Formula & Space group & System & Functional & Volume [Å³/atom] \\
\hline
KRbMg3GeP4 & P2 & +1.2% uniaxial strain along [001] & hybrid DFT (HSE06) & 25.6 \\
CuInSiSe4 & #82 & - & MS0 & 25.4 \\
Ga5As2Sb3 & Imm2 & - & DFT (PBEsol) & 26.1 \\
CaGe & #63 & +1.5% (001) biaxial strain & hybrid DFT (HSE06) & 25.4 \\
LaSiAl3 & #107 & - & DFT (r2SCAN) & 20.2 \\
Mn2PtGe & #123 & - & PET-OMat-S (machine-learned potential) & 13.9 \\
CaSnS2 & #123 & +1.5% (001) biaxial strain & SevenNet-0 (machine-learned potential) & 24.9 \\
ordered RbSnP0.5Sb0.5 & #156 & - & DFT (r2SCAN) & 35.3 \\